DFT results

FrAlF<sub>4</sub>·2H<sub>2</sub>O (C2/c)
functional: r2SCAN with spin–orbit coupling
valence spin splitting: 0.00 meV
valence spin splitting coefficient α: 0.00 eV Å
conduction spin splitting: 0.00 meV
conduction spin splitting coefficient α: 0.00 eV Å